Simulation summary

La2PdZnAs2O2 (P-4m2), +1.6% uniaxial strain along [100] by MS-B86bl => electronic DOS in a window of about ±0.2 eV centered on the Fermi energy 0.442 states/eV per atom
HfTi2SSe5 (P3m1) by PBEsol => electronic DOS in a window of about ±0.2 eV centered on the Fermi energy 0.231 states/eV per atom
NbW5Ta2 (#139) by r2SCAN => electronic DOS in a window of about ±0.2 eV centered on the Fermi energy 0.478 states/eV per atom
ScAg2Ga2 (#139) by AM05 => electronic DOS in a window of about ±0.2 eV centered on the Fermi energy 0.656 states/eV per atom
HfSeH2 (#31), +2% uniaxial strain along [100], other dimensions held by LDA => electronic DOS in a window of about ±0.2 eV centered on the Fermi energy 0.008 states/eV per atom
Zr4InGa (I422) by SCAN => electronic DOS in a window of about ±0.2 eV centered on the Fermi energy 0.968 states/eV per atom
Pt7Sn (#225) by WC => electronic DOS in a window of about ±0.2 eV centered on the Fermi energy 1.118 states/eV per atom
Rh2Cu3 (#166) by r²SCAN+SOC => electronic DOS in a window of about ±0.2 eV centered on the Fermi energy 0.836 states/eV per atom